At the r²SCAN level, gallium oxide (R3m) (lattice fixed to that of Al2O3) shows an average distance from each atom to its closest neighbor of 1.863 Å and an average Ga-site bond length (first coordination sphere) of 1.903 Å.

According to DD-RSH-CAM, Sc2GaN3 (I4/mmm) (+2% (001) biaxial strain) has a theoretical smallest direct gap of 1.865 eV.